First-principles data

| Compound | Case | Method | Remark | Peak interlayer shear stress τ_max [MPa] | Monolayer 2D elastic constant C11 [N/m] | Monolayer 2D elastic constant C12 [N/m] |
|---|---|---|---|---|---|---|
| antiparallel bilayer PtSe2 sliding from AbC AcB to AbC BaC stacking | biaxial strain of +4%, stacking sequence read from the bottom up, capital letters denote anions | r2SCAN+rVV10 | not checked against measurements | 560 | 71.5 | 12.3 |